Calculated properties

cubic Nb3As [Pm-3n, #223], +2.25% shear strain between [001] and [110] by PBEsol => strain energy E_s 2.361 meV/atom, shear stress 2.015 GPa
cubic Ag2O [Pn-3m, #224], +1.6% biaxial strain in the (110) plane by MACE-MPA-0+D3(BJ) (machine-learned potential) => strain energy E_s -0.019 meV/atom, direction-averaged in-plane stress σ_ip (positive for tension) 0.000 GPa